| compound | symmetry | case | theory | remark | net spin on the atom (in its Voronoi cell) [electrons] |
|---|---|---|---|---|---|
| diamond cubic Si | - | niobium in an interstitial position (Nbᵢ), charge +2, spin 3/2, about Td symmetry, nucleus: Si with 4 Si at 2.35 to 2.44 Å and 1 Nb at 2.79 Å, 2.79 Å from the atom with the most spin, mean of 6 alike | DD-PBE0 on HSE06 geometries | sensitive to the k-mesh | 0.123 |
| 4H-CSi | P6₃mc | vacancy–fluorine complex (V_Si–F_C), 4H polytype, charge 0, spin 1/2, on the hexagonal site of C and the quasi-cubic site of Si, about C1 symmetry, nucleus: Si with 4 C at 1.83 to 1.90 Å, 1.83 Å from the atom with the most spin, the highest in isotropic coupling's size of 3 such | r2SCAN on HSE06 geometries | - | 0.004 |
| monoclinic HfO2 | P21/c | N on O's site next to Si on Hf's site, charge +2, spin 1/2, on the O site with 3 Hf at a mean 2.08 Å, about C1 symmetry, nucleus: Hf with 7 O at 2.03 to 2.28 Å, 4.37 Å from the atom with the most spin | r2SCAN on HSE06 geometries | - | 0.004 |